* YSc5C2 (C2/m): PET-OMAD-S (machine-learned potential) bulk modulus 66 GPa
* UCoAs<sub>2</sub> (P4/nmm), (100) surface, 7.8 Å thick film: DFT-PBEsol net magnetic moment 0.40 μB per atom
* ZrPd<sub>9</sub>Au<sub>2</sub> (P4/mmm), Ag dopant on an Au site (AgAu), substituted fraction x = 1/4: BLYP density of states within about 0.4 eV of the Fermi level 0.838 states/eV per atom
* In<sub>3</sub>Al<sub>3</sub>N<sub>4</sub>P<sub>2</sub> (P1), Ge dopant on a P site (GeP) (next to 4 Al), substituted fraction x = 1/4: TM (remark: doubtful) net spin moment of the cell 0.437 μB, largest spin moment on one atom 0.070 μB